Simulation summary

Task: estimate the r2SCAN+rVV10 result for RuO4 adsorbed on a full inhibitor layer of octylphosphonic acid (bound by OctPO3H2 → PC8H18O3* + ½ H2; 5.0 per nm²) on clean TiN(100) surface (cell footprint 1.78 nm²) (remark: its electronic state is in doubt).
Answer: nearest-neighbour distance from the molecule's O to inhibitor H 1.57 Å, shortest oxygen–titanium distance, from the molecule to the surface 1.82 Å, z(Ru, precursor) − z(top heavy atom, undisturbed layer) -9.1 Å and adsorbate net charge from Bader analysis -1.78 e